DFT results

| Compound | Case | Functional | Conduction band minimum below the vacuum level [eV] |
|---|---|---|---|
| post-perovskite calcium stannate | (110) slab, 9.0-Å-thick slab | mBEEF | 3.92 |